DFT results

ordered In0.5Ga0.5N in No. 115 / PET-MAD-S 1.6 (machine-learned potential) / energy relative to the ordered R3m structure -31.96 meV atom⁻¹
ordered FeGe0.25Si0.75 in No. 146 / PBEsol (remark: doubtful: the gap is so narrow that the bands may be crossed or inverted) / theoretical energy gap 0.11 eV